formula	space group	case	method	mass-weighted displacement ΔQ between charge states -1 and -2 [amu^½ Å]	maximum displacement of any atom between the q = -1 and q = -2 geometries [angstrom]
4H-SiC	P63mc	Pd on Si's site, on the hexagonal site of Si, net spin 3 μB at charge -1 and 2 μB at charge -2	DD-r²SCAN	0.65	0.08